Computed values

We ran r²SCAN on monoclinic Ra2Ag5AmS6 (space group C2/m, No. 12) and found that its ρλ along the worst axis is 575 ×10⁻¹⁶ Ω m² and its charge-current spin polarization P_j is 100 %.
We ran r²SCAN on RhSbO4 (space group Imma) and found that its nearest-neighbour Sb–O distance is 1.99 Å and its nearest-neighbour Rh–O distance is 2.04 Å.
When hexagonal Sr5Al5Sn (space group P-6m2, No. 187) is calculated with r²SCAN, the ħω_p is 2.55 eV, the Fermi-surface rms average of v_F is 4.52 ×10⁵ m/s, the ρ·λ is 36.0 ×10⁻¹⁶ Ω m², the smallest principal plasma frequency is 2.44 eV, the maximum plasma frequency is 2.59 eV and the electrical resistivity times electron mean free path (ρ·λ) for transport along the best axis is 33.9 ×10⁻¹⁶ Ω m².
We ran r²SCAN on orthorhombic YOF (yttrium oxyfluoride) (space group Pnma, No. 62) and found that its m_e* along b is 0.48 mₑ, its m_e*[001] is 0.58 mₑ and its electron m* (∥ a) is 0.70 mₑ.
When Cs2ClF (space group R-3m) is calculated with r2SCAN+rVV10, the V/N is 32.8 Å³ per atom.
We ran r²SCAN on tetragonal Sc3ZrZn4 (space group P4/mmm, No. 123) and found that its bulk modulus is 89 GPa.
We ran r²SCAN on tetragonal CuAl (space group P4/mmm, No. 123) and found that its imaginary dielectric function ε_2 (interband only) at 0.5 eV is 33, its imaginary dielectric function ε_2 (interband only) at 0.75 eV is 56, its imaginary dielectric function ε_2 (interband only) at 1 eV is 56, its imaginary dielectric function ε_2 (interband only) at 1.25 eV is 52, its imaginary dielectric function ε_2 (interband only) at 1.5 eV is 45 and its imaginary dielectric function ε_2 (interband only) at 2 eV is 27.
When triclinic C14H16Cl2PtS2 (space group P-1, No. 2) is calculated with r2SCAN+rVV10, the VB1–VB2 splitting is 0.39 eV.